Calculated properties

## α-cristobalite SiO₂(101) with a single-silanol density of 4.9 nm⁻², band of the O-H stretch of hydrogen-bonded OH bonded to Si (one mode per cell) at the reacting site before the step O-Ru(EtCp)* + N2H4 → O-Ru(NHNH2)* + EtCpH (earlier: Ru(EtCp)(dmpd) binds at O-H and loses dmpd as Hdmpd; dmpd = 2,4-dimethylpentadienyl), simulation cell of 1.6 nm²
PBEsol results
remark: not checked against measurements; another conformer than in r2SCAN+rVV10
absolute IR intensity A per cell (E-field perpendicular to the surface): 39 km/mol